compound & space group & functional & depth of absorption at 30.4 nm by TDDFT [nm] & depth of absorption at 58.4 nm by TDDFT [nm] & reflectance at 30.4 nm by TDDFT [%] & reflectance at 58.4 nm by TDDFT [%] \\
\hline
V₂Cr₂MgSe₈ & Imm2, No. 44 & DFT-r2SCAN & 132.5 & 17.4 & 0.09 & 9.8 \\